First-principles data

## wurtzite AlN (P63mc), Ni on Al's site, charge 0, spin 3/2, about C3v symmetry, nucleus: Al with 4 N at 1.88 to 1.90 Å, 3.11 Å from the atom with the most spin, mean of 6 alike
HSE06 results
remark: the isotropic part lacks core polarization
smallest-magnitude principal component of A(²⁷Al): -0.20 MHz
intermediate-magnitude principal value of the ²⁷Al hyperfine tensor: 0.29 MHz
principal ²⁷Al hyperfine coupling of largest magnitude: 1.80 MHz

## α-Al2O3 (R-3c), S on O's site, charge +1, spin 1/2, about C2 symmetry, nucleus: Al with 5 O at 1.77 to 2.09 Å and 1 S at 2.28 Å, 2.28 Å from the atom with the most spin, mean of 2 alike
HSE06 results
remark: this charge is never the stable one; the isotropic part lacks core polarization
smallest-magnitude principal component of A(²⁷Al): -2.94 MHz
intermediate-magnitude principal value of the ²⁷Al hyperfine tensor: -3.30 MHz
principal ²⁷Al hyperfine coupling of largest magnitude: 5.22 MHz